1. heavily Bi-doped diamond (Fd-3m, doping concentration 2.8 × 10²¹ cm⁻³, 1.56% of C lattice sites), periodic array of neutral dopants, at the undoped r2SCAN lattice, no spin-orbit coupling: r2SCAN meta-GGA (remark: not checked against measurements; its carriers are neither clearly free nor bound) mean energy of the Bi s level in the conduction band (above the valence band edge) 4.19 eV, bottom of the Bi s level in the conduction band (above the valence band edge) 3.60 eV, top of the Bi s level in the conduction band (above the valence band edge) 4.43 eV, filling of the Bi s level in the conduction band 21 %, share on Bi of the Bi s level in the conduction band 32 %